Simulation summary

crystal; symmetry; system; theory; conduction band minimum below the vacuum level [eV]
LaC6N9(001) surface; #63; terminated by N over 2 C, from the bulk band edges; DFT-HSE06; 2.8
Cd3TeSe2; Fdd2; (001) surface, ending in half a plane of Cd over TeSe2, from the bulk band edges; DFT-HSE06; 4.3